Simulation summary

Within RPBE, Mg4CuSe5 (space group I4/mmm) (+1.5% biaxial strain in the (001) plane) is found to have a density of states within about 0.2 eV of the Fermi level of 0.327 states/eV per atom.
Within DFT-LDA, a 2D slab of GeIn2Te4 (-1.5% biaxial strain in its plane) is found to have a density of states within about 0.2 eV of the Fermi level of 0.245 states/eV per atom.
Pt (space group Fm-3m) was studied in revTPSS, where its density of states within about 0.2 eV of the Fermi level equals 1.755 states/eV per atom and its mean Fermi velocity equals 4.356 10⁵ m/s.
fluorite-type ScH2 (+3% biaxial strain in the (001) plane) was studied in r²SCAN, where its density of states within about 0.2 eV of the Fermi level equals 0.235 states/eV per atom, its mean Fermi velocity equals 5.721 10⁵ m/s, its energy relative to the unstrained cell equals 9.479 meV/atom and its mean in-plane stress, positive in tension equals 5.501 GPa.
beta-Zr (space group Im-3m) (at 1.5 GPa) was studied in r²SCAN, where its density of states within about 0.2 eV of the Fermi level equals 1.716 states/eV per atom and its mean Fermi velocity equals 4.179 10⁵ m/s.
PtNi2 (space group C2/m) was studied in GGA-PBE, where its density of states within about 0.2 eV of the Fermi level equals 1.582 states/eV per atom, its spin polarisation near the Fermi level equals -71.89 % and its largest spin moment on one atom equals 0.731 μB.
gamma TiAl was studied in vdW-DF-cx, where its density of states within about 0.2 eV of the Fermi level equals 0.905 states/eV per atom and its mean Fermi velocity equals 3.655 10⁵ m/s.
Ag2PdPbO4 (space group I-4m2) (at 3 GPa) was studied in GGA-PBE, where its density of states within about 0.2 eV of the Fermi level equals 0.460 states/eV per atom.